Computed values

| formula | symmetry | experiment | functional | result |
|---|---|---|---|---|
| Sc$_2$Se$_3$ | Fddd | band gap = 2.13 eV | HSE | calculated energy gap 1.46 eV |
| Ba2Ga3Ge | Fmmm | - | r²SCAN | shear modulus μ 37.7 GPa; Young's modulus of elasticity 88.5 GPa; Poisson ratio (ν) 0.17; theoretical density 5.44 g/cm3; bulk modulus −V(∂P/∂V) 44.8 GPa; universal elastic anisotropy index 0.17 |